First-principles data

formula	symmetry	functional	result
1T-hafnium disulfide	P-3m1, no. 164	r²SCAN+rVV10	Vzz at the Hf nucleus -1.49 ×10²¹ V/m²; EFG asymmetry parameter η at the Hf site 0.00; Hf NQCC (absolute value) 121 MHz; highest-frequency Hf NQR line 26.0 MHz; Vzz at the S nucleus -0.42 ×10²¹ V/m²; EFG asymmetry parameter η at the S site 0.00
hexagonal Mg2RhGe	P63/mmc, no. 194	r2SCAN	N(EF) 0.23 per eV per atom
tetragonal Sc5Pd4Al	P4/mmm, no. 123	r2SCAN	σ_abs/V for a small spherical nanoparticle in water at λ = 400–700 nm 27 μm²/μm³; σ_abs/V for a small spherical nanoparticle in water at λ = 700–1350 nm 7.4 μm²/μm³
rhombohedral Ba2Ta3WO12	R-3m, no. 166	r²SCAN+U	m*_DOS (electrons) 3.0 m_e; effective density of states at the conduction band edge at 300 K 1.3e+20 cm^-3; CB1–CB2 separation within the CBM spin channel 0.00 eV; hole effective mass 19 m_e; hole DOS effective mass 18 m_e; VB effective density of states at 300 K 1.8e+21 cm^-3
monoclinic CsCeBeSe4	P21/m, no. 11	r²SCAN+rVV10	Be–Se nearest-neighbor distance 2.17 Å; Ce–Se nearest-neighbor distance 2.78 Å; Cs–Se nearest-neighbor distance 3.44 Å
tetragonal Ba2Pt4Zn3Ga	P-4m2, no. 115	r2SCAN	average volume per atom 20.7 Å³/atom
rhombohedral PbBi2NiO6	R3, no. 146	r²SCAN+U	net magnetic moment μ 0.00 μB/atom
cubic Rb2LiAmCl6	Fm-3m, no. 225	r²SCAN+rVV10 shifted to the HSE06 gap	direct absorption onset at α = 10 μm⁻¹ 6.82 eV; direct absorption coefficient at 589 nm 0.00 per μm; limiting efficiency of a 0.5-micrometre-thick solar cell based on the direct absorption spectrum 1.7 %